Y2RuSn2 (C2/m, #12); HSE06; calculated band gap 0.0 eV
C8H7BrO2Ru (P-1); HSE06; calculated band gap 3.7 eV
LiSrGdS3 (C2/m); HSE06; calculated band gap 2.5 eV
CsNpSeS (P-3m1, #164); HSE06; calculated band gap 1.0 eV
C10H10BrF6N2P (P21/c, #14); r²SCAN+rVV10; calculated band gap 4.0 eV
K3MnRh3S8 (R-3m, #166); HSE06; calculated band gap 1.3 eV
FeV4S8 (P63/mmc, #194); HSE06; calculated band gap 0.8 eV
Rb3CeBi2Se6 (C2/m); r²SCAN+rVV10; calculated band gap 0.9 eV
FeAuSn2 (P-3m1, #164); r²SCAN; calculated band gap 0.0 eV
CuFe2Cl6 (Cc, #9); r²SCAN+U+rVV10; calculated band gap 0.6 eV
K2SrCdP2 (Pmc21); HSE06; calculated band gap 1.3 eV
YTi3 (P63/mmc, #194); r²SCAN; calculated band gap 0.0 eV
CrAsO4 (I41md, #109); HSE06; calculated band gap 2.2 eV
InAm2SbO7 (Imma, #74); HSE06; calculated band gap 2.2 eV
C24H24N10O2Pd (P-1); HSE06; calculated band gap 2.9 eV
MgCoPdO4 (Imma); HSE06; calculated band gap 1.3 eV